## AgAuCu2Co2Sn2 (space group Pmmm), 2 + 2 superlattice
DFT (LDA) results
total magnetic moment per atom: 0.1 μ_B/atom

## YTiGe (space group P4/nmm)
DFT (r2SCAN) results
density of states N(E) averaged over approximately EF ± 0.4 eV: 0.930 states/eV per atom

## HfRu2Cu (space group P4/mmm)
PET-OMAD-S (machine-learned potential) results
volume: 14 Å^3/atom

## TaTiNbMo3 (space group P2/c), (2,2) superlattice
PET-MAD-S 1.6 (machine-learned potential) results
enthalpy of formation: -0.1 eV atom⁻¹

## GeP, sheet, two layers, parallel, P over Ge
rVV10 results
IP: 5.3 eV

## BaSrPb4 (space group P21/m), 2 + 2 superlattice
hybrid DFT (HSE06) results
volume: 36 Å^3/atom

## In2SeS (space group P2/m), 1 + 1 superlattice
r2SCAN+D4 results
conduction-band effective mass: 0.27 m_e

## VMoGe4 (space group Cmme), (2,2) superlattice
DFT (PBEsol) results
density of states N(E) averaged over approximately EF ± 0.4 eV: 0.373 states/eV per atom
Hill shear modulus: 128.5 GPa
VRH Young's modulus: 305.7 GPa
Poisson's ratio from the Hill-averaged bulk and shear moduli: 0.190
isotropic aggregate VP: 6.353 km s⁻¹
isotropic aggregate VS: 3.932 km s⁻¹